{"formula": "AbA AbA-stacked WSSe bilayer with the lower layer ordered S-W-Se and the upper layer Se-W-S, from the bottom", "case": "under a vertical pressure of 1 GPa, sites lettered from the bottom, anions in capitals", "xc": "optB86b-vdW", "remark": "not checked against measurements; sensitive to the choice of valence shells", "relative enthalpy ΔH with respect to AbA BcB stacking [meV per unit cell]": 94.82, "distance from the top atomic plane of the lower layer to the bottom atomic plane of the upper layer [Å]": 3.668}